Ge5 Pt3 Sm2 [Ibam]
functional: r²SCAN
formation energy per atom: -0.87 eV per atom

As1 Nd1 O1 Zn1 [P4/nmm]
functional: r2SCAN+rVV10
formation energy per atom: -2.02 eV per atom

Mg5 Pd1 [P-62m]
functional: r²SCAN
formation energy per atom: -0.23 eV per atom

Ge1 Hg1 Te1 [Pnma]
functional: r2SCAN+rVV10
formation energy per atom: -0.04 eV per atom